DFT results

Within PW91, SbGaP2 (space group R3m, #160) is found to have a DOS within ~0.2 eV of E_F of 0.114 states/eV per atom. Within r2SCAN, HfZrTi2N4 (space group P4mm) is found to have a lattice parameter a of 3.130 angstrom, a lattice parameter c of 8.822 angstrom, a ρ_calc of 8.097 g cm⁻³ and a nearest-neighbor distance averaged over all atoms of 2.117 angstrom.